formula	symmetry	theory	net magnetization [Bohr magnetons per atom]
GeSb2Te4	R3m, #160	vdW-DF-cx	0.00